Calculated properties

* chlorine interstitial (Cl_i) in a-In-Ga-Zn-O with In:Ga:Zn = 2:1:2, mean over sites, Fermi level at the conduction band minimum, against ½Cl2: DD-PBE0 (remark: a learned potential made the glass; not checked against measurements) formation energy in charge state -1 -1.01 eV